DFT results

* MgTiO₃ (space group Cm): AM05 (remark: doubtful: it includes the strain energy of another functional's geometry) formation energy -2.8 eV per atom; vs experiment: MgTiO3 (R-3): formation enthalpy = -3.2672 eV/atom
* Sr2CdTeS6 (space group I4/m): LDA (remark: doubtful: it includes the strain energy of another functional's geometry) formation energy -0.9 eV per atom
* LiAuIn₂Se₄ (space group I4̄): MACE-MPA-0+D3(BJ) (machine-learned potential) formation energy -0.6 eV per atom
* WSSe (space group Imm2): PBE+D3(BJ) formation energy -0.8 eV per atom
* NaSb₃O₉ (space group P6/mmm): PBEsol formation energy -1.0 eV per atom
* YNbCoZn (space group Amm2): revPBE (remark: doubtful: it includes the strain energy of another functional's geometry) formation energy 0.0 eV per atom
* W₂Sn₂Se₇Te (space group P3m1): r2SCAN+rVV10 (remark: doubtful: it includes the strain energy of another functional's geometry) formation energy -0.2 eV per atom
* alpha-BiAsO₄: PBEsol formation energy -1.3 eV per atom; vs experiment: BiAsO4 (phase not stated): formation enthalpy = -795.21 kJ/mol (298.15 K)
* Co3NiFe8 (space group Pm-3m): PET-OMat-S (machine-learned potential) formation energy 0.5 eV per atom
* Hf₃MoN₄ (space group Cmmm): SCAN (remark: doubtful: it includes the strain energy of another functional's geometry) formation energy -1.6 eV per atom
* TiWAl₂Co₂ (space group Pm): PBE formation energy -0.3 eV per atom
* Mg₃GaN (space group Pm3̄m): r2SCAN formation energy -0.5 eV per atom